According to rSCAN, MoFeIrGe [F-43m] (remark: not the ground state) has a density of states within about 0.2 eV of the Fermi level of 0.714 states/eV per atom, a mean Fermi velocity of 2.615 10⁵ m/s, a spin polarisation near the Fermi level of 63.52 % and a largest spin moment on one atom of 2.876 μB.

At the HSE06 level, Y5NiSe4 [I4/m, #87] shows an energy of formation of -1.69 eV/atom.

According to r2SCAN+D3(BJ), C5H5BrClN [Pca21, #29] (remark: doubtful) has a hole mass (harmonic mean over directions) of 4.459 m_e.

According to GW (G₀W₀@r2SCAN), dimercury diiodide [I4/mmm, #139] ((001) plane strained biaxially by -2%) has a calculated smallest direct gap of 3.063 eV.